Compound  Space group  Functional  E_form [eV atom⁻¹]
V2CGe  R3m  DFT-PBEsol  -0.6